Calculated properties

With r2SCAN ΔSCF, we obtain for an O atom (neighbours Ga at 1.84 Å (which has 4 O), Ga at 1.85 Å (4 O), In at 2.16 Å (5 O); 2.94 Å from the defect) at an O vacancy (charge 0; the missing O was bonded to 2 Ga and 1 Zn; nearest metals Zn at 1.4 Å, Ga at 1.7 Å, Ga at 2.8 Å, Ga at 3.6 Å and In at 3.7 Å) in low-density amorphous InGaZnO4 (5.24 g/cm³) (remark: not checked against measurements; a learned potential made the glass) a ΔEB(O 1s) with respect to the pristine-film O average of 0.66 eV.

With HSE06 ΔSCF on r2SCAN+rVV10 geometries, we obtain for an O atom (in C9H17HfN2O3; bonded to O and C; accepting an H bond from O) of the adsorbed product of the step O-Hf(C5H5)(NMe2)2* + O3 → O-Hf(NMe2)2(C5H5O3)* (earlier: HfCp(NMe2)3 binds at O-H and loses NMe2 as HNMe2) on OH-terminated α-cristobalite SiO2(101) bearing 4.9 single Si–OH groups per square nanometer (0.61 nm⁻² coverage) (remark: not checked against measurements; the product may have lower forms; less sure, as electrons probably drifted into a level that the hole pulls down) a BE(O 1s) − BE(O 1s, O bonded to O in O3 gas) of -2.44 eV.

With PBEsol ΔSCF on r2SCAN+rVV10 geometries, we obtain for an O atom (in C2H3O2; bonded to C; accepting 2 H bonds from O) of reacted acetic acid (split into C2H3O2 (on Hf) and H (on O)) on hydroxylated monoclinic HfO2(001), with 7.6 bridging OH per nm² (coverage 0.95 per nm²) (remark: not checked against measurements; other products may be lower) an O 1s BE shift (reference: O attached to C in AcOH vapor) of -1.48 eV.

With LAK ΔSCF on r2SCAN geometries, we obtain for a hydroxyl's O at interstitial H (charge +1) in a-InGaZnO (In:Ga:Zn = 5:1:3) (remark: a learned potential made the glass; without the cell's charged background, about 0.2 eV higher per unit of positive charge; some sites aren't minima in HSE06; some sites include a lasting rearrangement of the glass) an O 1s ⟨ΔEb⟩ over 16 sites (zero at the mean O binding energy of the film without defects) of 1.55 eV, a ΔBE(O 1s) relative to the O mean in the defect-free film (min of 16 sites) of 0.81 eV, an Eb(O 1s, highest of 16 sites) − Eb(O 1s, defect-free film mean) of 2.19 eV, a chemical shift of the O 1s binding energy with respect to its average in the defect-free film, averaged over the 6 O atoms bound to 2 In and 1 Zn of 1.56 eV and an average O 1s chemical shift for oxygen bonded to 3 In (5 sites, relative to the mean oxygen binding energy in the defect-free film) of 1.53 eV.

With PBEsol ΔSCF on HSE06 geometries, we obtain for an O atom (bonded to 1 Si at 1.63 Å and 1 Hf at 1.99 Å with an angle of 103°; 2.2 Å from the defect's centre; 0.5 Å into the amorphous SiO2 from the interface) at interstitial H (charge -1; 1.3 Å into the amorphous SiO2 from the interface) in a stack of monoclinic HfO2(001) film on an amorphous SiO2 substrate (remark: atoms' shifts narrowly missed their lab check; one small model of the interface; not converged with the cell's size) an O 1s CLS vs. the same atom with the defect absent of -2.97 eV and a ΔEB^initial(O 1s) vs. the same atom without the defect of -2.64 eV.

With LAK ΔSCF on r2SCAN geometries, we obtain for a random atom in a-InGaZnO (In:Ga:Zn = 1:3:6) (non-defective) (remark: not checked against measurements; a learned potential made the glass) a chemical shift of the O 1s binding energy with respect to its average in the defect-free film, averaged over the 3 O atoms bound to 1 In and 3 Zn of -0.57 eV, a Zn 2p ⟨ΔEb⟩ over 8 sites (zero at the mean Zn binding energy of the film without defects) of 0.06 eV, a ΔBE(Zn 2p) relative to the Zn mean in the defect-free film (min of 8 sites) of -0.40 eV, an Eb(Zn 2p, highest of 8 sites) − Eb(Zn 2p, defect-free film mean) of 0.63 eV and a 1σ width of the Zn 2p core-level shift (CLS) distribution for 8 sites of 0.36 eV.

With r2SCAN ΔSCF on HSE06 geometries, we obtain for an O atom (bonded to 2 Ge at 1.75 to 1.79 Å with an angle of 135°; 0.6 Å into the amorphous GeO2 from the interface) in a stack of GeO2 on (111)-oriented Ge (remark: atoms' shifts narrowly missed their lab check; one small model of the interface) an O 1s core-level shift with respect to the mean binding energy in the a-GeO2 interior of -1.01 eV.

Calculations on an O atom (neighbours Ga at 1.89 Å (which has 4 O), Zn at 1.98 Å (4 O), In at 2.03 Å (4 O)) in a-InGaZnO (In:Ga:Zn = 1:1:2) (pristine, quenched model 4) with LAK ΔSCF on r2SCAN geometries (remark: not checked against measurements; a learned potential made the glass) yield a ΔEB(O 1s) with respect to the pristine-film O average of 0.27 eV.

Calculations on an O atom (in CHO2; bonded to C, and to Al of the surface) of reacted HCOOH (split into CHO2 (on Al) and H (on O)) on bare α-Al2O3(0001) (coverage 0.73 per nm²) with r2SCAN ΔSCF on r2SCAN+rVV10 geometries (remark: not checked against measurements; other products may be lower) yield an O 1s BE shift (reference: O attached to C in HCOOH vapor) of -1.59 eV, an O 1s CLS in the initial-state approximation, relative to O bonded to C in isolated HCOOH molecules of -0.29 eV and a final-state term of ΔBE(O 1s) vs. gas-phase HCOOH (reference O bonded to C) of -1.30 eV.

With HSE06 ΔSCF on r2SCAN geometries, we obtain for an O atom (of a hydroxyl; neighbours Ga at 1.89 Å (which has 4 O), Ga at 2.19 Å (5 O); H at 0.999 Å; 1.0 Å from the defect) at an O vacancy holding two H (charge +2; as one H on metal and a hydroxyl; the missing O was bonded to 1 In, 2 Ga and 1 Zn; nearest metals Ga at 1.7 Å, Ga at 2.2 Å, In at 2.4 Å, Zn at 2.5 Å and Zn at 3.6 Å) in a-InGaZnO (In:Ga:Zn = 1:2:1) (remark: a learned potential made the glass; without the cell's charged background, about 0.2 eV higher per unit of positive charge) a ΔEB(O 1s) with respect to the pristine-film O average of 0.85 eV.

Calculations on an O atom (neighbours Ga at 1.81 Å (which has 5 O), Ga at 1.87 Å (5 O), In at 2.05 Å (7 O)) in amorphous ternary oxide containing indium and gallium in a mole ratio of 1 to 2 (pristine, quenched model 1) with LAK ΔSCF on r2SCAN geometries (remark: not checked against measurements; a learned potential made the glass) yield a ΔEB(O 1s) with respect to the pristine-film O average of -0.24 eV.

With r2SCAN ΔSCF, we obtain for a hydroxyl's O at an O vacancy holding two H (charge +2) in a-InGaZnO (In:Ga:Zn = 1:1:4) (remark: a learned potential made the glass; without the cell's charged background, about 0.2 eV higher per unit of positive charge) an O 1s ⟨ΔEb⟩ over 4 sites (zero at the mean O binding energy of the film without defects) of 1.43 eV, a ΔBE(O 1s) relative to the O mean in the defect-free film (min of 4 sites) of 0.85 eV and an Eb(O 1s, highest of 4 sites) − Eb(O 1s, defect-free film mean) of 1.75 eV.

With r2SCAN ΔSCF, we obtain for a N-on-O antisite defect in sinoite (disilicon dinitride oxide) (charge -1, atom: O with 2 Si at 1.63 Å, 3.4 Å from the defect) (remark: such values missed their lab check) an O 1s XPS chemical shift relative to the defect-free host of -0.67 eV, an O 1s initial-state CLS vs. defect-free bulk of -0.65 eV and a core-hole screening component of the oxygen 1s XPS chemical shift vs. the defect-free crystal of -0.02 eV.

With HSE06 ΔSCF, we obtain for an O atom (bonded to 2 Si at 1.60 to 1.67 Å with an angle of 151°; 4.0 Å from the defect's centre; 0.9 Å into the amorphous SiO2 from the interface) at interstitial H (charge -1; 3.0 Å into the Si from the interface) in a stack of SiO2 on Si(111) (remark: atoms' shifts narrowly missed their lab check; one small model of the interface) an O 1s CLS vs. the same atom with the defect absent of -0.56 eV.

With r2SCAN ΔSCF, we obtain for an O atom (neighbours Ga at 1.79 Å (which has 4 O), Ga at 1.88 Å (3 O), Zn at 2.03 Å (6 O); 2.68 Å from the defect) at an O vacancy (charge 0; the missing O was bonded to 1 In and 2 Ga; nearest metals Ga at 1.2 Å, In at 1.9 Å, Ga at 2.1 Å, Ga at 3.3 Å and Zn at 3.4 Å) in amorphous In-Ga-Zn oxide (In:Ga:Zn = 2:1:2) (remark: not checked against measurements; a learned potential made the glass; it may ionize in a larger cell) a ΔEB(O 1s) with respect to the pristine-film O average of 0.06 eV.

Calculations on an O atom (in C2CoNO3; bonded to N) of reacted Co(CO)3(NO) (split into C2CoNO3 (on Al and Ru) and CO (on Ru)) on RuAl(110) (clean surface) (1.00 nm⁻² coverage) with PBEsol ΔSCF on r2SCAN+rVV10 geometries (remark: not checked against measurements; other products may be lower) yield an O 1s binding energy shift relative to O bonded to N in gas-phase Co(CO)3(NO) (work function of the adsorbate-free surface added) of -4.41 eV.

With r2SCAN ΔSCF, we obtain for an O atom (bonded to 2 Al at 1.67 to 1.70 Å with an angle of 149°; 5.4 Å into the amorphous Al2O3 from the electrode's outer plane) in a stack of amorphous Al2O3 between Mo(110) electrodes (remark: atoms' shifts narrowly missed their lab check; one small model of the interface; the stack has a lower, rebuilt form; the shift's zero is unsure by a few tenths of an eV) an O 1s XPS chemical shift referenced to the average binding energy of amorphous Al2O3 sites 3 to 5.5 Å from the metal of -0.73 eV.

Calculations on an O atom (in C2H3O2; bonded to C, and to Ga of the surface; one of 2 alike) of reacted acetic acid (split into C2H3O2 (on Ga) and H (on O)) on adsorbate-free β-Ga2O3(010) (0.73 nm⁻² coverage) with r2SCAN ΔSCF on r2SCAN+rVV10 geometries (remark: not checked against measurements; the surface is metastable, as it has a lower form; other products may be lower) yield an O 1s BE shift (reference: O attached to C in AcOH vapor) of 0.38 eV, an O 1s CLS in the initial-state approximation, relative to O bonded to C in isolated AcOH molecules of 2.03 eV and a final-state term of ΔBE(O 1s) vs. gas-phase AcOH (reference O bonded to C) of -1.65 eV.

With HSE06 ΔSCF on r2SCAN geometries, we obtain for an O atom (neighbours In at 2.05 Å (which has 4 O), Zn at 2.10 Å (5 O), In at 2.24 Å (6 O), In at 2.29 Å (6 O)) in a-InGaZnO (In:Ga:Zn = 2:1:1) (pristine, quenched model 3) (remark: not checked against measurements; a learned potential made the glass) a ΔEB(O 1s) with respect to the pristine-film O average of -0.14 eV.

With HSE06 ΔSCF on r2SCAN geometries, we obtain for an O atom (neighbours Ga at 1.83 Å (which has 4 O), Ga at 1.85 Å (4 O), Zn at 1.94 Å (5 O); 2.35 Å from the defect) at interstitial H (charge -1; as H on metal; nearest metals Zn at 1.6 Å, In at 2.1 Å, Ga at 2.4 Å, Ga at 3.1 Å and Ga at 3.2 Å) in a-InGaZnO (In:Ga:Zn = 1:3:2) (remark: not checked against measurements; a learned potential made the glass; usually not the lowest form at this charge; includes a lasting rearrangement of the glass; without the cell's charged background, about 0.2 eV higher per unit of positive charge) a ΔEB(O 1s) with respect to the pristine-film O average of -0.29 eV.

Calculations on an O atom (bonded to 1 H at 0.99 Å, 1 Ga at 1.96 Å, 1 Zn at 2.24 Å and 1 In at 2.47 Å; bonded to the added H; 4.0 Å into the amorphous InGa3Zn2O8 from the interface) at W on Ga's site with added H (charge +4; 2.8 Å into the amorphous InGa3Zn2O8 from the interface) in a stack of bilayer of a-Al2O3 on top of a-InGa3Zn2O8 with HSE06 ΔSCF (remark: atoms' shifts narrowly missed their lab check; one small model of the interface; includes a wider rearrangement of the stack; a lower structure may be missing) yield an O 1s CLS vs. the same atom with the defect absent of 2.27 eV.

Calculations on an O atom (bonded to 2 Si at 1.59 Å with an angle of 166°; 6.0 Å into the amorphous SiO2 from the interface) in a stack of SiO2/relaxed Si0.5Ge0.5(001) with r2SCAN ΔSCF on HSE06 geometries (remark: atoms' shifts narrowly missed their lab check; one small model of the interface; the alloy is an ordered stand-in) yield an O 1s core-level shift with respect to the mean binding energy in the a-SiO2 interior of -0.03 eV.

With HSE06 ΔSCF on r2SCAN geometries, we obtain for an O atom (neighbours In at 2.04 Å (which has 6 O), In at 2.05 Å (5 O), In at 2.09 Å (5 O); 2.89 Å from the defect) at an O vacancy holding one H (charge +1; as H on metal; the missing O was bonded to 4 In; nearest metals In at 1.8 Å, In at 2.6 Å, In at 2.6 Å, In at 3.6 Å and In at 3.6 Å) in In2O3 (amorphous) (remark: not checked against measurements; a learned potential made the glass; includes a lasting rearrangement of the glass; without the cell's charged background, about 0.2 eV higher per unit of positive charge) a ΔEB(O 1s) with respect to the pristine-film O average of -0.40 eV.

Calculations on an O atom (in CH2O2; bonded to H and C) of reacted HCOOH (inserted into a surface Si-Si bond) on Si(100)-(2×1), with one Cl on each dimer atom (coverage 0.85 per nm²) with r2SCAN ΔSCF on r2SCAN+rVV10 geometries (remark: not checked against measurements; other products may be lower) yield a BE(O 1s) − BE(O 1s of O bonded to H and C in gaseous HCOOH) of -2.23 eV, an initial-state part of the O 1s shift (relative to O bonded to H and C in gaseous HCOOH) of 0.16 eV and a final-state (screening) part of the O 1s shift (relative to O bonded to H and C in gaseous HCOOH) of -2.39 eV.